Computed values

PdPt4Ni3 (I4/mmm) by GGA-PBEsol → elastic constant C13 197.2 GPa, elastic constant C33 306.7 GPa, elastic constant C44 123.2 GPa, largest spin moment on one atom 0.728 μB, Poisson's ratio (Hill average) 0.329, longitudinal speed of sound in a polycrystal 4.748 km/s
NaBaAgGeS4 (I-4, tetragonal) by GGA-PBEsol → elastic constant C13 28.84 GPa, elastic constant C33 51.95 GPa, elastic constant C44 15.90 GPa, Poisson's ratio (Hill average) 0.337, longitudinal speed of sound in a polycrystal 3.951 km/s, transverse speed of sound in a polycrystal 1.958 km/s
LaTaP2 (R-3m) by r²SCAN → elastic constant C13 92.68 GPa, elastic constant C33 202.5 GPa, elastic constant C44 102.6 GPa, Poisson's ratio (Hill average) 0.263, longitudinal speed of sound in a polycrystal 5.295 km/s, transverse speed of sound in a polycrystal 3.004 km/s
LaYO2Te (I4mm, tetragonal) by GGA-PBEsol → elastic constant C13 43.71 GPa, elastic constant C33 118.6 GPa, elastic constant C44 18.66 GPa, Poisson's ratio (Hill average) 0.303, longitudinal speed of sound in a polycrystal 4.460 km/s, transverse speed of sound in a polycrystal 2.370 km/s